DFT results

When lithium bismuthate [#52] is calculated with HSE06 hybrid DFT, the theoretical band gap is 2.3 eV. Experimentally, LiBiO3 (Pccn) has an optical gap of 1.7 eV (diffuse reflectance).
We ran r2SCAN meta-GGA on Co2ZnSi [P4/mmm] and found that its theoretical band gap is 0.0 eV.
We ran HSE06 hybrid DFT on NaZn₃AlSe₅ [#19] and found that its theoretical band gap is 2.8 eV.
We ran HSE06 hybrid DFT on Ti7Sn8SbF48 [P4/mmm] and found that its theoretical band gap is 2.4 eV.